First-principles data

Formula & Space group & System & Functional & Remark & γ$_{surf}$ [J/m^2] \\
\hline
(031)-oriented Nb$_3$N surface & Pnma, orthorhombic & - & DFT-r2SCAN & - & 2.51 \\
(11-1)-oriented Cs$_{15}$LiPd$_8$I$_{16}$Cl$_{32}$ surface & C2, monoclinic & - & DFT-r2SCAN & - & 0.12 \\
(211)-oriented Lu$_{12}$Zr$_{11}$PO$_{41}$N surface & Cm, monoclinic & - & DFT-r2SCAN & perhaps lowered by a distortion & 1.28 \\
(110)-oriented LiPd$_4$ surface & I4/m, tetragonal & - & DFT-r2SCAN & - & 1.50 \\
(111)-oriented CaTbAlTe$_4$ surface & Pnma, orthorhombic & - & r²SCAN+rVV10 & - & 0.56 \\
HfTa2C & R-3m & (10-14) surface & DFT-r2SCAN & - & 2.32 \\
TlBa6Sr6(O2)13 & P-1 & (-111) surface & DFT-r2SCAN & may be polar & 0.57 \\
(011)-oriented Lu$_3$Cu$_3$AlSi$_2$ surface & Cmc2$_1$, orthorhombic & - & DFT-r2SCAN & - & 1.41 \\
(0001)-oriented YPt$_2$B surface & P6$_2$22, hexagonal & - & DFT-r2SCAN & - & 1.83 \\
Cu16Cd7PdSi8Te8S24 & Cm & (001) surface & DFT-r2SCAN & may be polar & 0.41 \\
(10-11)-oriented CsCuTe surface & R-3, rhombohedral & - & DFT-r2SCAN & - & 0.16 \\
(001)-oriented Ba$_2$BeIn$_2$Se$_6$ surface & Cc, monoclinic & - & r²SCAN+rVV10 & - & 0.44 \\
(10-12)-oriented Ca$_6$MnN$_5$ surface & P6$_3$/mcm, hexagonal & - & DFT-r2SCAN & - & 0.87 \\
(001)-oriented Ga$_2$CrS$_4$ surface & C2/m, monoclinic & - & r²SCAN+rVV10 & - & 0.14 \\
LuAlO3 & P21/m & (122) surface & DFT-r2SCAN & - & 1.39 \\
(221)-oriented L12 titanium trialuminide surface & - & - & DFT-PBEsol & - & 1.44 \\
(001)-oriented Sr$_4$Ti$_3$GeO$_{12}$ surface & P4/mmm, tetragonal & - & DFT-r2SCAN & - & 1.24 \\
(011)-oriented Cs$_{15}$AgPd$_8$I$_{16}$Cl$_{32}$ surface & Cm, monoclinic & - & DFT-r2SCAN & - & 0.12 \\
HfNi3Cu2 & R3m & (01-15) surface, no spin & DFT-r2SCAN & - & 2.27 \\
(001)-oriented BaBeSiO$_2$F$_4$ surface & P2$_1$, monoclinic & - & DFT-r2SCAN & - & 0.04 \\
(103)-oriented Cr$_2$Ti$_2$N$_5$ surface & C2/m, monoclinic & - & DFT-r2SCAN & - & 1.23 \\
(201)-oriented Mg$_6$V$_{11}$TcO$_{36}$ surface & Cm, monoclinic & - & DFT-r2SCAN & - & 0.66 \\
(010)-oriented Cs$_{12}$Ag$_6$Bi$_5$AuCl$_{36}$ surface & C2/m, monoclinic & - & DFT-r2SCAN & - & 0.18 \\
(11-20)-oriented PtTe$_8$ surface & R-3, rhombohedral & - & r²SCAN+rVV10 & - & 0.34 \\